Nb3V2O8 (space group P-1, #2) by r2SCAN (remark: the magnetic order is undecided) → magnetization M 0.08 μB/atom